Q: What does r2SCAN give for Ti_Al at the Al-terminated θ-CuAl2(001)/O-terminated α-quartz SiO2(0001) coincidence interface (one solute atom per 1.08 nm², matched at 3:5 surface cells, rotated by 15°, SiO2 strained by 3.5% and -0.4%) (remark: not checked against measurements; an idealized interface, with no sites tried inside the SiO2; the partner has distorted; the conductor would break within itself first; the fracture surfaces are metastable; the bare oxygen-rich face may have a lower form)?
A: The free-surface segregation energy from a substitutional site in bulk CuAl2 (negative if bound), solute on the CuAl2 fracture surface is -0.07 eV.

Q: What does DD-PBE0 on HSE06 geometries give for Ca on Al's site next to Zr on Al's site in alpha-Al2O3 (R-3c) (charge +2, spin 1, about C1 symmetry, nucleus: O with 3 Al at 1.87 to 1.94 Å, 1 O at 2.13 Å and 1 Ca at 2.14 Å, 2.13 Å from the atom with the most spin)?
A: The ¹⁷O Fermi contact term is -36.9 MHz, the ¹⁷O anisotropic hfi parameter (A∥ − a)/2 is -37.7 MHz, the ¹⁷O C_Q is -7.25 MHz and the atomic spin population (Voronoi partitioning) is 0.450 electrons.